Simulation summary

| formula | space group | case | theory | remark | result |
|---|---|---|---|---|---|
| indium zinc oxide (amorphous, 1 In per 2 Zn) | - | O atom (bonded to 2 In and 2 Zn at 1.94 to 2.49 Å), defect-free, melt-quenched sample 3 | r²SCAN with semicore states | such values missed their lab check; a learned potential made the glass; the sign means little, as η is near 1 | ¹⁷O quadrupolar coupling constant C_Q 1.33 MHz |
| sapphire (alumina) | - | defect pair of Y replacing Al and Cl replacing O, charge +1, atom: Y with 9 O at 2.02 to 3.00 Å and 1 Cl at 2.54 Å, part of the defect | r²SCAN | - | QTAIM atomic charge of Y in the ground state 2.14 e |
| CoSi₂(001)/Pca2_1-Hf₀.₅Zr₀.₅O₂(001)/CoSi₂(001) junction in short circuit with Si termination of both electrodes | - | 8 cation planes thick, ordered alloy, fluorite-type CoSi2 strained to fit the film, abrupt single-domain model, polarization counted from cubic fluorite, with 1/2 O removed for each outermost cation at its top interface, polarized away from the top interface, at the interface that the polarization points away from | r²SCAN+rVV10 | not checked against measurements; the electrode is strained by up to 5.1% | interlayer spacing between the last cation layer of the film and the first electrode layer 2.56 Å; intralayer buckling of the electrode's 1st layer 0.27 Å; net charge of the nearer electrode half by Bader partitioning, normalised to interface area -0.48 e/nm²; average atoms-in-molecules (AIM) charge q(O) of the film's outermost oxygen -1.51 e; greatest out-of-plane protrusion of the film's O atoms past its interfacial cation layer 1.05 Å |
| Al on Si's site with added H near the interface of nitrided SiO2 on the polar faces of 4H-SiC | - | 0.5 Å deep on the 4H-SiC side of interface 1, nitrided SiO₂/Si-face 4H-SiC(0001) | TASK | one site in one model; a metastable level in HSE06; its depth differs with its charge; the same calculation in HSE06 missed its lab check | Fermi level above the 4H-SiC VBM at which charge states 0 and -1 have equal formation energy 2.28 eV |
| reaction IrCp(CO)2* → Ir(CO)2* + (Cp)* on Ir(211) precovered with 5.5 H per nm² | - | slab cell with a surface area of 1.82 nm² | rev-vdW-DF2 | this method missed its lab check on clean surfaces' barriers; an adsorbate's ring lies on the surface, and has nearly left its metal; the saddle is mainly another motion than the bond's breaking | intrinsic activation energy of the surface step, from the adsorbed reactant 0.17 eV |
| surface reaction OH(ads) → H(ads) + O(ads) on Si/Ti-terminated Ti₅Si₃(0001) | - | - | r²SCAN+rVV10//rev-vdW-DF2 | the same calculation in rev-vdW-DF2 missed its lab check; run without spin, with rev-vdW-DF2's change with spin added; the program warned about an electronic state | intrinsic activation energy of the surface step, from the adsorbed reactant 0.55 eV |
| La₂O₃ (0001) (hexagonal, hydroxylated, 10.0 OH/nm²) | - | reaction OH* + MeOH → OMe* + H2O (surface group's replacement), in-plane supercell area 1.20 nm² | rev-vdW-DF2//r²SCAN+rVV10 | not checked against measurements; a higher saddle may lie on the way; the barrier may be largely the molecule's release from another site; the saddle covers only part of the step | activation barrier from the adsorbed state 0.64 eV; transition-state energy relative to the separated reactants -0.32 eV; reverse activation energy from the adsorbed products 0.11 eV; overall reaction barrier, maximum energy rise from any state to a subsequent state, including product desorption 0.87 eV |
| ordered Hf₀.₅Zr₀.₅O₂ | Pc | defect pair of Ta replacing Hf and Sc replacing Hf, polar orthorhombic phase, Hf and Zr in alternate (001) planes, charge -1, spin 1/2, about C1 symmetry, nucleus: Hf with 7 O at 2.04 to 2.27 Å, 3.79 Å from the atom with the most spin | HSE06 | - | spin density integrated over the atom's Voronoi cell 0.005 electrons; d contribution to the site's PAW-sphere spin magnetisation 0.004 electrons |
| gallium zinc oxide (amorphous, 2 Ga per 1 Zn) | - | Ga atom (bonded to 4 O at 1.78 to 1.87 Å), defect-free, melt-quenched sample 8 | r²SCAN with semicore states | such values missed their lab check; a learned potential made the glass | ⁷¹Ga quadrupole coupling C_Q (eQV_zz/h) 16.0 MHz |
| hydroxylated ZrO₂ (monoclinic) (001), 7.5 bridging OH/nm^2 | - | reaction O-H* + AlEt3 → O-AlEt2* + C2H6 (first ligand exchange), in-plane supercell area 1.07 nm² | HSE06-D3(BJ)//r²SCAN+rVV10 | r2SCAN+rVV10 missed its lab check on barriers; the path ends above the lowest product, and the step's own rise may be far lower | overall reaction barrier, maximum energy rise from any state to a subsequent state, including product desorption 0.37 eV |
| silicon (100) surface (2×1) whose dimers each carry one hydrogen atom and one OH group, with all the groups on the same side of the row | - | Sn atom (in C6H18N3Sn; bonded to 3 N, and to O of the surface) of the adsorbed product of the step O-H* + Sn(NMe2)4 → O-Sn(NMe2)3* + HNMe2, coverage 0.85 × 10¹⁴ cm⁻² | r²SCAN ΔSCF on r²SCAN+rVV10 geometries | not checked against measurements; the surface is metastable, as it has a lower form; the product may have lower forms; less sure, as electrons probably drifted into a level that the hole pulls down | ΔBE of Sn 3d5/2 vs. 4-fold N-coordinated Sn in gas-phase Sn(N(CH3)2)4 -0.06 eV; final-state (screening) part of the Sn 3d5/2 shift (relative to Sn bonded to 4 N in gaseous Sn(NMe2)4) -1.07 eV |
| clean Ru(0001) surface | - | band of the C-O stretch of O bonded to C and Ru (the higher in wavenumber of 2 such; one mode per cell) at the reacting site before the step W(CO)5* → W(CO)4* + CO* (earlier: W(CO)6 dissociates at its bond to CO), 1.0 nm² per periodic cell | rev-vdW-DF2 | - | bond length averaged over the stretching bonds 1.230 Å |
| Si0.5Ge0.5(100)-(2×1), with one Cl on each dimer atom | - | etch step (*Ge)GeCl3 + *Si-Cl → *Ge-*Si + GeCl4(g), where the two that stay were already bonded before the step (GeCl4 leaving, with a neighbour's Cl; once the site has reacted with 2 HCl), at the Ge that starts bonded to Cl at 2.15, Cl at 2.15, Cl at 2.16 and Ge at 2.49 Å, whose 2.49 Å bond breaks, 1.22 nm² cell | r²SCAN+rVV10 | includes the strain of a crowded layer; may include the relief of strain in an etched pit; one random arrangement of the alloy | Δμ per cell along the outward normal (final minus initial surface, any gaseous product removed) 0.17 e Å |
| MoCo₂B₄ | Immm | - | r²SCAN + Boltzmann transport | this method missed its lab check | a-axis phonon-limited resistivity at 373 K 14.8 μΩ·cm; phonon-limited electrical resistivity along b at 373 K 12.3 μΩ·cm; electrical resistivity due to phonon scattering at 373 K, current along c 20.3 μΩ·cm; directionally averaged electron-phonon resistivity at 373 K 15.1 μΩ·cm |
| the aqueous cleavage of the Hf-O bond of Hf(OH)3-OHf(OH)3 (a cluster model of HfO2) by acid hydrolysis with H3O⁺ | - | 4 further explicit waters, etchant at 1 mol/L, hydrolysis | r²SCAN-D4/SMD//B3LYP-D4 | this method missed its lab check; the metal has fewer neighbors than in many solids, so may react far more easily than its film; the metal may hold too few waters; ωB97M-V's barriers on metals are below measured ones; forms with a further bridge, which can be much lower, were left out | Δ‡G at 25 °C (greatest increase from the reactants or any preceding local minimum) 53.1 kJ/mol; log10(k_Eyring/s⁻¹) per bond at 25 °C with 1 mol/L etchant 3.5 |
| AlN (aluminum nitride) | P6₃mc | (0001) slab, wurtzite, slab of 19.9 Å, non-planar stepped cut, lateral cell 6.21 Å by 6.21 Å at an angle of 60° | r²SCAN | may depend on the slab's thickness | E_vac − EF (the lower of its 2 distinct values) 2.90 eV; E_vac − EF (the higher of its 2 distinct values) 5.43 eV |
| indium gallium oxide (amorphous, 1 In per 2 Ga) | - | O atom (of a hydroxyl; neighbours In at 2.14 Å (which has 5 O), In at 2.30 Å (5 O), Ga at 2.34 Å (6 O); H at 0.998 Å; 1.0 Å from the defect) at interstitial H (charge -1; as a hydroxyl; nearest metals In at 2.5 Å, In at 2.5 Å, In at 2.5 Å, Ga at 2.9 Å and Ga at 3.1 Å) | HSE06 ΔSCF on r²SCAN geometries | a learned potential made the glass; metals trap two of the electrons, and in HSE06 such forms are almost never as stable as charge +1; includes a lasting rearrangement of the glass; without the cell's charged background, about 0.2 eV higher per unit of positive charge | O 1s binding energy relative to the average for oxygen in the defect-free film 0.74 eV |
| a single Fe adatom on Ta(100) | - | - | transition-state theory on PBEsol with r²SCAN+rVV10's prefactor | the same calculation in r2SCAN+rVV10 missed its lab check on barriers; functionals disagree on its spin | single-path hopping rate in the most favorable direction at 25 °C 3.2e-09 s⁻¹; single-path hopping rate in the most favorable direction at 100 °C 5.8e-05 s⁻¹; single-path hopping rate in the most favorable direction at 250 °C 4.2 s⁻¹; single-path hopping rate in the most favorable direction at 400 °C 2100 s⁻¹ |
| P63mc phase of ZnO incorporating 2.6×10²¹ V atoms per cm³ in place of 6.25% of its Zn atoms | - | periodic dopants in charge state q = 0, undoped lattice parameters from r2SCAN, w/o SOC | LAK on r²SCAN geometries | not checked against measurements | Fermi energy measured from the bottom of the conduction band in the dopant-free host with as many added electrons and a uniform neutralizing background 1.746 eV |
| MoC | P-6m2 | Ni on C's site | r²SCAN | - | partial charge on nickel from Bader analysis -0.42 e; local magnetic moment on Ni 0 μ_B; Ω_rel 8.3 Å3; closest Ni-Mo contact 2.31 Å; closest Ni-C contact 2.81 Å |
| gaseous CoCp(CO)(SMe2) | - | name: carbonyl(cyclopentadienyl)(dimethyl sulfide)cobalt | B2GP-PLYP-D3(BJ)//ωB97X-D3(BJ) | not checked against measurements; the double hybrid and the other functionals disagree; a ground state's spin is unsure | adiabatic IP 6.86 eV; adiabatic electron affinity (optimised anion fragmented but still loosely held together) -0.94 eV |
| the aqueous cleavage of the Ta-O bond of TaO(OH)2-OTaO(OH)2 (a cluster model of Ta2O5) by HF2⁻ | - | 2 further explicit waters, etchant at 1 mol/L, a path on which the metal first binds the new group | PBE0-D3(BJ)/SMD//B3LYP-D4 | this method missed its lab check; in ωB97M-V/SMD it lies below a neighboring minimum, so is no barrier from that side; includes the metal's uptake of water; the metal may hold too few waters; forms with a further bridge, which can be much lower, were left out | ΔG at 25 °C from the separated reactants to the first transition state (Ta–F bond formation with hydrogen transfer) -25.8 kJ/mol |
| non-crystalline In–Ga–Zn oxide with [In]:[Ga]:[Zn] = 1:4:1 | - | Ga atom (bonded to 5 O at 1.88 to 2.03 Å), defect-free, melt-quenched sample 8 | LAK on r²SCAN geometries | such values missed their lab check; a learned potential made the glass; the sign means little, as η is near 1 | ⁷¹Ga quadrupole coupling C_Q (eQV_zz/h) -19.8 MHz |
| gallium zinc oxide (amorphous, 1 Ga per 1 Zn) | - | Zn atom (bonded to 4 O; 3.32 Å from the defect) at an O vacancy (charge 0; the missing O was bonded to 2 Ga and 1 Zn; nearest metals Ga at 1.2 Å, Ga at 1.7 Å, Zn at 2.7 Å, Ga at 3.1 Å and Zn at 3.3 Å) | r²SCAN | not checked against measurements; a learned potential made the glass; with the core hole its sign may differ | initial-state Zn 1s core-level shift (CLS) from the mean Zn binding energy in the defect-free film 0.19 eV; defect-induced initial-state shift in the Zn 1s binding energy of the same atom 0.17 eV |
| [Ga(C₂H₃N₃)₂(OH)(H₂O)₃]²⁺ complex in water | - | octahedral, singlet, ligand bound by 2 ring N, protonated at ring N ×2; ligand, in any protonation state: 1,2,4-triazole | ωB97M-V/SMD//B3LYP-D4 with no outer waters | - | intrinsic atomic orbital partial charge on gallium 1.28 e; mean intrinsic atomic orbital charge per 1,2,4-triazole ligand 0.36 e; net IAO charge on coordinated hydroxide -0.55 e; mean net charge per inner-sphere water molecule in the intrinsic atomic orbital basis 0.19 e; intrinsic atomic orbital (IAO) charge of the most positive hydrogen 0.444 e |
| a-HfO₂ (6.7 F/nm²) | - | surface Hf atom (bonded to 5 O, F and H; 3.4 Å below the adsorbate-free surface's top heavy atom) beside intact adsorbed SiHMe3, coverage 0.84 × 10¹⁴ cm⁻² | PBEsol ΔSCF on r²SCAN+rVV10 geometries | its lab check passed, but had no case like this; one small patch, and a learned potential made the glass; the surface is metastable, as it has a lower form; less sure for a transition metal in a compound | binding energy offset of the hafnium 4f7/2 photoemission peak from the substrate's own peak 0.57 eV |
| gallium zinc oxide (amorphous, 5 Ga per 1 Zn) | - | O atom (bonded to 3 Ga at 1.84 to 2.02 Å), defect-free, melt-quenched sample 4 | r²SCAN with semicore states | such values missed their lab check; a learned potential made the glass | ¹⁷O quadrupolar coupling constant C_Q -4.82 MHz |
| rutile germanium dioxide | - | Pt replacing Ge, charge +1, spin 1/2, about D2h symmetry, nucleus: Ge with 6 O at 1.85 to 1.92 Å, 3.48 Å from the atom with the most spin, mean of 4 alike | HSE06 | the isotropic part lacks core polarization | ⁷³Ge A-tensor principal component with the smallest absolute value 1.97 MHz; ⁷³Ge principal hyperfine coupling constant of intermediate magnitude 2.08 MHz; largest-magnitude principal value of the ⁷³Ge hyperfine tensor 2.14 MHz |
| an O vacancy with added 2 H near the interface of amorphous ZrO2 on amorphous Al2O3 | - | 0.1 Å into the amorphous Al2O3 from interface 1 | HISS | one site in one model; one charge is only metastable; the glass itself may hold the carrier; the passivant doesn't stay bonded at the defect; includes a wider rearrangement of the stack; the same calculation in HSE06 missed its lab check | trap energy ET − EV for the +4/+3 transition, with respect to the a-ZrO₂ valence band 6.56 eV |
| an extra Mg atom in hydrogenated amorphous carbon (a-C:H) with 36% H | - | charge +2, Fermi level at mid-gap, mean over cells' lowest sites | PBEsol on r²SCAN geometries | not checked against measurements; the glass is a bond-switching model; charge or spin leaves the guest in some cells | dissolution energy relative to bulk Mg 3.09 eV; solution energy referenced to the isolated Mg atom 1.38 eV |
| (10-14) facet of MgCl₂ | - | ligand transfer Cl* + Si(CH3)3(NMe2) → NMe2* + SiCl(CH3)3, which hands NMe2 to a top Mg atom (originally bonded to 5 Cl), 1.56 nm² slab cell | r²SCAN+rVV10 | - | length of the N–Mg bond formed in the reaction, in the product geometry 2.08 Å |
| 4H-silicon carbide | P6₃mc | defect pair of the O interstitial and Ti replacing Si, energetically preferred configuration in each charge state | HSE06 | not checked against measurements | variation in defect formation energy with Fermi level at the top of the valence band, charge state +1, isotropic volume change of -1.5% 311 meV; variation in defect formation energy with Fermi level at the top of the valence band, charge state +1, isotropic volume change of +1.5% -302 meV; strain-induced shift in formation energy under +2% in-plane biaxial strain on (001), q = +1, EF = E_VBM -953 meV; ΔE_form (-1% strain, uniaxial stress ∥ [100], q = +1, EF at VBM, most stable orientation) 168 meV; ΔE_form (+1% strain, uniaxial stress ∥ [100], q = +1, EF at VBM, most stable orientation) -227 meV |